## Rb2BiCu3F12 [C2/m, no. 12]
r²SCAN+U results
electric field gradient Vzz at Rb: -2.77 ×10²¹ V/m²
asymmetry parameter η of the Rb EFG tensor: 0.58
magnitude of CQ(Rb): 8.95 MHz
max. NQR freq. (Rb): 4.72 MHz
electric field gradient Vzz at Bi: -5.15 ×10²¹ V/m²
asymmetry parameter η of the Bi EFG tensor: 0.52

## C12H21NO3S [P21, no. 4]
r²SCAN+rVV10 results
electric field gradient Vzz at N: -9.69 ×10²¹ V/m²
asymmetry parameter η of the N EFG tensor: 0.32
magnitude of CQ(N): 4.79 MHz
max. NQR freq. (N): 3.97 MHz
electric field gradient Vzz at S: -20.7 ×10²¹ V/m²
asymmetry parameter η of the S EFG tensor: 0.41

## Cu2AsSe4 [P-42m, no. 111]
DFT (r2SCAN) results
electric field gradient Vzz at Cu: 1.61 ×10²¹ V/m²
asymmetry parameter η of the Cu EFG tensor: 0.64
magnitude of CQ(Cu): 8.54 MHz
max. NQR freq. (Cu): 4.55 MHz
electric field gradient Vzz at As: -2.04 ×10²¹ V/m²
asymmetry parameter η of the As EFG tensor: 0.00

## Sr6BiAl(BO3)6 [R-3, no. 148]
DFT (r2SCAN) results
electric field gradient Vzz at B: 3.10 ×10²¹ V/m²
asymmetry parameter η of the B EFG tensor: 0.21
magnitude of CQ(B): 3.05 MHz
max. NQR freq. (B): 1.53 MHz

## KSeO2Cl [P21/m, no. 11]
DFT (r2SCAN) results
electric field gradient Vzz at K: -0.41 ×10²¹ V/m²
asymmetry parameter η of the K EFG tensor: 0.10
magnitude of CQ(K): 0.604 MHz
max. NQR freq. (K): 0.303 MHz
electric field gradient Vzz at Se: -34.1 ×10²¹ V/m²
asymmetry parameter η of the Se EFG tensor: 0.70

## Ba2LaGaTe5 [P-1, no. 2]
r²SCAN+rVV10 results
electric field gradient Vzz at La: 1.83 ×10²¹ V/m²
asymmetry parameter η of the La EFG tensor: 0.87
magnitude of CQ(La): 9.10 MHz
max. NQR freq. (La): 1.79 MHz
electric field gradient Vzz at Ga: 3.83 ×10²¹ V/m²
asymmetry parameter η of the Ga EFG tensor: 0.97

## Y3Co2In3 [C2/m, no. 12]
DFT (r2SCAN) results
electric field gradient Vzz at Co: 2.92 ×10²¹ V/m²
asymmetry parameter η of the Co EFG tensor: 0.44
magnitude of CQ(Co): 29.6 MHz
max. NQR freq. (Co): 6.22 MHz

## ZrCo4Sn6 [I-42m]
DFT (r2SCAN) results
electric field gradient Vzz at Zr: 4.72 ×10²¹ V/m²
asymmetry parameter η of the Zr EFG tensor: 0.00
magnitude of CQ(Zr): 20.1 MHz
max. NQR freq. (Zr): 6.03 MHz
electric field gradient Vzz at Co: -2.02 ×10²¹ V/m²
asymmetry parameter η of the Co EFG tensor: 0.07

## Na2PaSnTe4 [P2/m, no. 10]
r²SCAN+rVV10 results
electric field gradient Vzz at Sn: 2.63 ×10²¹ V/m²
asymmetry parameter η of the Sn EFG tensor: 0.04

## Ba2AgO3 [Immm, no. 71]
DFT (r2SCAN) results
electric field gradient Vzz at Ag: 16.6 ×10²¹ V/m²
asymmetry parameter η of the Ag EFG tensor: 0.32
electric field gradient Vzz at Ba: 1.65 ×10²¹ V/m²
asymmetry parameter η of the Ba EFG tensor: 0.41
magnitude of CQ(Ba): 9.43 MHz
max. NQR freq. (Ba): 4.85 MHz

## TlRhMo2O8 [P-3m1]
DFT (r2SCAN) results
electric field gradient Vzz at Tl: -9.47 ×10²¹ V/m²
asymmetry parameter η of the Tl EFG tensor: 0.00
electric field gradient Vzz at Rh: -0.81 ×10²¹ V/m²
asymmetry parameter η of the Rh EFG tensor: 0.00
electric field gradient Vzz at Mo: 0.92 ×10²¹ V/m²
asymmetry parameter η of the Mo EFG tensor: 0.00

## Pd3Pt2Ag [P4/mmm]
DFT (r2SCAN) results
electric field gradient Vzz at Ag: -1.37 ×10²¹ V/m²
asymmetry parameter η of the Ag EFG tensor: 0.00

## ordered Rb0.5Li0.5CdCl3 [C2/c, no. 15]
r²SCAN+rVV10 results
electric field gradient Vzz at Rb: -3.72 ×10²¹ V/m²
asymmetry parameter η of the Rb EFG tensor: 0.83
magnitude of CQ(Rb): 12.0 MHz
max. NQR freq. (Rb): 6.66 MHz
electric field gradient Vzz at Li: -0.048 ×10²¹ V/m²
asymmetry parameter η of the Li EFG tensor: 0.61

## YNi3ZnAl [P2/m, no. 10]
DFT (r2SCAN) results
electric field gradient Vzz at Al: 2.87 ×10²¹ V/m²
asymmetry parameter η of the Al EFG tensor: 0.13
magnitude of CQ(Al): 10.2 MHz
max. NQR freq. (Al): 3.04 MHz

## K4Co(PO4)2 [C2/m, no. 12]
r²SCAN+U results
electric field gradient Vzz at Co: 12.1 ×10²¹ V/m²
asymmetry parameter η of the Co EFG tensor: 0.40
magnitude of CQ(Co): 122 MHz
max. NQR freq. (Co): 25.8 MHz
electric field gradient Vzz at P: 1.23 ×10²¹ V/m²
asymmetry parameter η of the P EFG tensor: 0.71

## Sc4Ni2RhCu [R-3m, no. 166]
DFT (r2SCAN) results
electric field gradient Vzz at Ni: -0.61 ×10²¹ V/m²
asymmetry parameter η of the Ni EFG tensor: 0.00
magnitude of CQ(Ni): 2.38 MHz
max. NQR freq. (Ni): 1.19 MHz
electric field gradient Vzz at Cu: 0.11 ×10²¹ V/m²
asymmetry parameter η of the Cu EFG tensor: 0.00

## K3PaSn2O6 [P-3m1, no. 164]
DFT (r2SCAN) results
electric field gradient Vzz at Pa: -7.12 ×10²¹ V/m²
asymmetry parameter η of the Pa EFG tensor: 0.00
electric field gradient Vzz at Sn: -26.9 ×10²¹ V/m²
asymmetry parameter η of the Sn EFG tensor: 0.00
electric field gradient Vzz at O: 4.83 ×10²¹ V/m²
asymmetry parameter η of the O EFG tensor: 0.15

## K2PO4 [P21/c, no. 14]
DFT (r2SCAN) results
electric field gradient Vzz at P: 7.54 ×10²¹ V/m²
asymmetry parameter η of the P EFG tensor: 0.08

## A15 Nb3Bi
DFT (r2SCAN) results
electric field gradient Vzz at Nb: -0.44 ×10²¹ V/m²
asymmetry parameter η of the Nb EFG tensor: 0.00
magnitude of CQ(Nb): 3.41 MHz
max. NQR freq. (Nb): 0.569 MHz
electric field gradient Vzz at Bi: 0.00 ×10²¹ V/m²

## anti-CdI2-type Ti2O [P-3m1]
DFT (r2SCAN) results
electric field gradient Vzz at Ti: -0.63 ×10²¹ V/m²
asymmetry parameter η of the Ti EFG tensor: 0.00
magnitude of CQ(Ti): 3.76 MHz
max. NQR freq. (Ti): 0.805 MHz
electric field gradient Vzz at O: -0.94 ×10²¹ V/m²
asymmetry parameter η of the O EFG tensor: 0.00

## Ca2InBiN [P4/mmm, no. 123]
DFT (r2SCAN) results
electric field gradient Vzz at Ca: -7.54 ×10²¹ V/m²
asymmetry parameter η of the Ca EFG tensor: 0.01
magnitude of CQ(Ca): 7.44 MHz
max. NQR freq. (Ca): 1.59 MHz
electric field gradient Vzz at In: -15.7 ×10²¹ V/m²
asymmetry parameter η of the In EFG tensor: 0.00

## Hf15In4Al [P4/mmm]
DFT (r2SCAN) results
electric field gradient Vzz at Al: -0.34 ×10²¹ V/m²
asymmetry parameter η of the Al EFG tensor: 0.00
magnitude of CQ(Al): 1.21 MHz
max. NQR freq. (Al): 0.364 MHz

## La2NF [R-3m, no. 166]
DFT (r2SCAN) results
electric field gradient Vzz at La: 2.28 ×10²¹ V/m²
asymmetry parameter η of the La EFG tensor: 0.00
magnitude of CQ(La): 11.4 MHz
max. NQR freq. (La): 2.43 MHz
electric field gradient Vzz at N: 0.37 ×10²¹ V/m²
asymmetry parameter η of the N EFG tensor: 0.00

## RbCeNiSe3 [Cmcm, no. 63]
r²SCAN+rVV10 results
electric field gradient Vzz at Rb: -1.45 ×10²¹ V/m²
asymmetry parameter η of the Rb EFG tensor: 0.99
magnitude of CQ(Rb): 4.69 MHz
max. NQR freq. (Rb): 2.70 MHz
electric field gradient Vzz at Ni: 15.7 ×10²¹ V/m²
asymmetry parameter η of the Ni EFG tensor: 0.67